Simulation summary

| crystal | space group | theory | remark | highest-frequency Γ mode without LO–TO splitting [cm^-1] |
|---|---|---|---|---|
| Ba3SrTa2O9 (barium strontium tantalum oxide) | P-3m1, No. 164 | r2SCAN | without LO-TO splitting | 838 |
| Co2MnAl intermetallic | P4/mmm, No. 123 | PBEsol | without LO-TO splitting | 381 |